At the HISS level, O vacancy with 2 added F atoms near the amorphous Al2O3/amorphous InGaZnO4 interface (at a depth of 1.5 Å in amorphous InGaZnO4 from interface 1) (remark: one site in one model; the carrier is trapped on other atoms nearby; not checked against measurements) shows a binding energy (positive if bound) relative to 2 free F atoms (charge 0 before and after) of 10.13 eV and a binding energy (positive if bound) relative to 2 free F atoms (Fermi level at the CBM of amorphous InGaZnO4) of 10.13 eV.
According to r2SCAN with spin–orbit coupling + Boltzmann transport with a constant mean free path, K2Ni12As7 in P-6, hexagonal (r²SCAN geometry) (remark: not checked against measurements) has a transverse orbital magnetoresistance Δρ/ρ (averaged over three axes, with field times mean free path at 100 T nm) of 2.7 %, a transverse orbital magnetoresistance Δρ/ρ (averaged over three axes, with field times mean free path at 1000 T nm) of 78 %, a longitudinal orbital magnetoresistance Δρ/ρ (averaged over three axes, with field times mean free path at 100 T nm) of 1.4 % and a longitudinal orbital magnetoresistance Δρ/ρ (averaged over three axes, with field times mean free path at 1000 T nm) of 27 %.
At the r2SCAN+rVV10//rev-vdW-DF2 level, CH2C(C)CH* → CH2CC* + CH* on the N-terminated ε-TaN(10-11) surface (remark: not checked against measurements) shows a reaction energy (each species adsorbed separately) of -1.44 eV.
According to PBEsol, O-doped layered hexagonal Ga0.75Sc0.25N, held flat, with O on 6.25% of anion sites and 2.08% of cation sites vacant for compensation (unstressed, disorder represented by a single Ga35Sc12N45O3 quasirandom cell) (remark: not checked against measurements) has a lattice constant a of 3.419 Å and a lattice constant c of 4.555 Å.
At the harmonic transition-state theory on r2SCAN+rVV10//rev-vdW-DF2 level, CH2NH2* → CHNH2* + H* on the Al-terminated Al3Ta(110) surface (remark: the same calculation in rev-vdW-DF2 missed its lab check on barriers) shows a log10 of the forward rate constant in s⁻¹ (200 °C) of -2.2, a log10 of the forward rate constant in s⁻¹ (300 °C) of 0.5, a log10 of the forward rate constant in s⁻¹ (400 °C) of 2.3 and a log10 of the backward rate constant in s⁻¹ (300 °C, per site at unit coverages) of 9.3.
According to r2SCAN, an In atom (bonded to 6 O; 3.40 Å from the defect) at interstitial H (charge -1; as H on metal; nearest metals In at 1.8 Å, In at 2.1 Å, In at 2.9 Å, In at 2.9 Å and In at 3.2 Å) in In-Ga-Zn oxide (amorphous, 10:1:1 metal atomic ratio) (remark: not checked against measurements; a learned potential made the glass; usually not the lowest form at this charge; without the cell's charged background, about 0.2 eV higher per unit of positive charge; with the core hole its sign may differ) has an initial-state In 1s binding-energy shift (relative to its element's mean in the defect-free film) of 0.43 eV and an initial-state In 1s binding-energy shift (relative to the same atom without the defect) of 0.06 eV.
According to transition-state theory on ωB97M(2)//PBE0-D3(BJ), the gas-phase reaction Mo(NtBu)2(NMe2)2 → Mo(NtBu)2H(NMe2) + MeN=CH2 (remark: not checked against measurements) has a log10 of the high-pressure rate constant in s⁻¹ (200 °C) of -7.6, a log10 of the high-pressure rate constant in s⁻¹ (300 °C) of -4.0 and a log10 of the high-pressure rate constant in s⁻¹ (400 °C) of -1.5.
At the r2SCAN-D4//PBE0-D3(BJ) level, the gas-phase reaction SiMe(NMe2)3 + HF → SiMeF(NMe2)2 + HNMe2 (remark: not checked against measurements) shows a reaction enthalpy at 298 K of -99.5 kJ/mol.
According to ωB97M-V/C-PCM//B3LYP-D4, HF attack on Si(OH)F2-CH2SiH3 (a cluster representing SiC or SiCO) in water leading to Si–C cleavage (3 additional explicit H₂O, etchant at 1 mol L⁻¹, associative reaction path) (remark: this method missed its lab check; the change with temperature is unreliable) has a log10 of the Eyring rate per bond in s⁻¹ (80 °C, 1 mol/L of etchant) of -11.2.
At the PBEsol ΔSCF on r2SCAN+rVV10 geometries level, a surface Mo atom (bonded to 10 Mo, and to Cl and Hf of the adsorbate; level with the adsorbate-free surface's top heavy atom; one of 2 alike) beside intact adsorbed HfCp2Cl2 on Mo(110) (clean surface) (surface coverage 0.89 nm⁻²) (remark: its lab check passed, but had no case like this; at best metastable, as a reacted form is lower) shows a core-level Mo 3d5/2 binding energy (from the Fermi level, calibrated to one measured line) of 227.77 eV and a core-level Mo 3d5/2 binding-energy shift (relative to the substrate's own line) of -0.13 eV.
According to ωB97M-V//ωB97X-D3(BJ), gas-phase bond cleavage in BH2⁻ yielding BH + H⁻ (remark: not checked against measurements; a ground state's spin is unsure) has a dissociation energy at 0 K of 2.97 eV.
At the r2SCAN+rVV10//rev-vdW-DF2 level, N2H4* decomposition to 2 NH2* on the (0001) surface of ruthenium already carrying 1.9 cyclopentadienyl (Cp) groups per square nanometer (1.59 nm² of surface per periodic cell) (remark: the same calculation in rev-vdW-DF2 missed its lab check on clean surfaces' barriers) shows an activation barrier from the adsorbed reactant of 0.42 eV and a reverse activation barrier from the separately adsorbed products of 2.43 eV.
At the HSE06+rVV10 on r2SCAN+rVV10 geometries level, free-standing defect-free graphene with one Pd adatom, at 4% biaxial tensile strain (remark: not checked against measurements) shows a barrier to pass through the sheet from where it lands of 9.89 eV.
At the r2SCAN level, substitutional Al in gold (Au) (remark: the same calculation in PBEsol missed its lab check) shows a relaxation volume of -2.9 Å³, a slope of the formation energy with tensile biaxial strain in the (111) plane of 15 meV/% and a slope of the formation energy with tensile strain under uniaxial stress along [100] of 2 meV/%.
According to transition-state theory on ωB97M-V//r2SCAN+rVV10, the reaction O-H* + MoO2Cl2 → O-MoO2Cl* + HCl at a full inhibitor layer of acetic acid (bound by AcOH + OH* → C2H3O2* + H2O; 3.4 per nm²), less one molecule per cell, on amorphous SiO2 with 4.1 OH/nm² (1.45 nm² surface unit cell, gas-phase pressure of 10 Pa) (remark: not checked against measurements; an unconfirmed saddle; one patch of a glass that a learned potential made; the slab has a lower form; with estimated vibrations) has a Arrhenius activation energy of the reaction from the adsorbed state (400 °C) of 0.86 eV, a log10 of the rate constant of the reaction from the adsorbed state in s⁻¹ (400 °C) of 6.8, a log10 of the reverse rate constant in s⁻¹ (400 °C) of 10.1 and a log10 of the reaction probability per collision (400 °C) of -4.4.
At the DD-PBE0 level, a hole-induced peroxide defect (self-trapped holes, net charge +2) in amorphous In-Ga-Zn oxide of atomic ratio In:Ga:Zn = 4:1:1 (located within a few Å of an O atom contributing to the VBM, whose bonds were originally 1.91 and 1.91 Å to Zn and 2.12 Å to In) (remark: a learned potential made the glass; not checked against measurements, and a related check on crystals missed; a single hole may be bound too weakly; one site in one model) shows an effective correlation energy U of -0.64 eV.
At the r2SCAN level, brittle cleavage along a (10-10) sheet of Be solutes occupying Al lattice sites in aluminum nitride (AlN) in P6_3mc, hexagonal (wurtzite-type, 1 Be per 4 planar primitive cells (1.62 at./nm²), electrically neutral cell, fracture through the 1.79 Å gap between atomic planes, Al and N in the outermost layer of each face) shows a rigid separation energy (at a rigid opening of 0.25 Å) of 0.568 J/m², a rigid separation energy (at a rigid opening of 0.45 Å) of 1.395 J/m², a rigid separation energy (at a rigid opening of 0.65 Å) of 2.245 J/m², a rigid separation energy (at a rigid opening of 0.9 Å) of 3.180 J/m², a rigid separation energy (at a rigid opening of 1.4 Å) of 4.469 J/m² and a rigid separation energy (at a rigid opening of 2.2 Å) of 5.358 J/m².
According to r2SCAN, tetragonal P42/nmc ZrO2 with Mg substituting 6.25% of the cation sites and charge-compensating vacancies on 3.12% of the O sites (coherent with the (001) plane of the polar phase at 0% biaxial strain, in its own most stable orientation, one SQS supercell (Zr30Mg2O62)) (remark: not checked against measurements; the tetragonal cell is distorted, and is tetragonal only on average) has a mean optical permittivity of 4.89.
At the r2SCAN+rVV10//rev-vdW-DF2 level, surface-bound MoCl4 on silicon-terminated tetragonal MoSi2(112) (remark: the same calculation in rev-vdW-DF2 missed its lab check) shows an adsorption energy (negative if bound) of -2.71 eV and a formation energy (against Mo(s), HCl(g) and H2(g)) of -3.54 eV.
According to harmonic transition-state theory on r2SCAN+rVV10//rev-vdW-DF2, the elementary step BH2N(C(CH3)(NCH3))(CH3)* → BH2* + Me-amd* on the (111) surface of rhodium (Me-amd: N,N'-dimethylacetamidinate) (remark: the same calculation in rev-vdW-DF2 missed its lab check on barriers; the slab's lower magnetic state isn't used) has a log10 of the forward rate constant in s⁻¹ (200 °C) of 4.5, a log10 of the forward rate constant in s⁻¹ (300 °C) of 6.1, a log10 of the forward rate constant in s⁻¹ (400 °C) of 7.2, a log10 of the backward rate constant in s⁻¹ (300 °C, per site at unit coverages) of 8.1 and a log10 of the reaction probability per collision from the gas (300 °C) of 0.0.
According to r2SCAN-D4/SMD//B3LYP-D4, the aqueous reaction H2O + Si(OH)2(NHSiH3)(OP(O)(OH)2) → SiH3(NH2) + Si(OH)3(OP(O)(OH)2) (in pure water, 1 M undissociated molecules, continuum solvation only) (remark: checked against only a few measurements) has a Gibbs energy of reaction at 25 °C of -37.9 kJ/mol.
At the RPBE//rev-vdW-DF2 level, surface-bound H2O on (001)-oriented, Mo/N-terminated beta-phase Mo2N (remark: the same calculation in rev-vdW-DF2 missed its lab check) shows an adsorption energy (negative if bound) of -0.35 eV.
At the LC-ωPBE-D3(BJ)/SMD//B3LYP-D4 level, Si–O bond cleavage in SiF3-OSi(OSiH3)3 (a cluster model of SiO2) by HF2⁻ in aqueous solution (3 additional explicit H₂O, etchant at 1 mol L⁻¹, associative reaction path) (remark: this method missed its lab check) shows a Gibbs energy of the reactant complex relative to the separated reactants (25 °C) of 30.6 kJ/mol, a Gibbs energy of the first intermediate relative to the separated reactants (adduct, 25 °C) of -21.7 kJ/mol, a Gibbs energy of the second transition state relative to the separated reactants (Si-F forms and H transfer, 25 °C) of -3.4 kJ/mol, a Gibbs energy of the second intermediate relative to the separated reactants (adduct, 25 °C) of -27.3 kJ/mol, a Gibbs energy of the third intermediate relative to the separated reactants (adduct, 25 °C) of -37.9 kJ/mol and a Gibbs energy of the product complex relative to the separated reactants (25 °C) of -43.2 kJ/mol.
According to HSE06 (relaxed in HSE06) + transition-state theory with r2SCAN prefactors, H2 as a molecular interstitial in an amorphous oxide with cation composition In:Zn = 2:1 (mean across sites adjacent to voids) (remark: a learned potential made the glass; not checked against measurements; only 4 of 8 sites gave a value) has a log10 of the lowest-barrier hop's rate per second (charge 0, H2 moves to another place, at 100 °C) of 0.3, a log10 of the lowest-barrier hop's rate per second (charge 0, H2 moves to another place, at 250 °C) of 3.7 and a log10 of the lowest-barrier hop's rate per second (charge 0, H2 moves to another place, at 400 °C) of 5.6.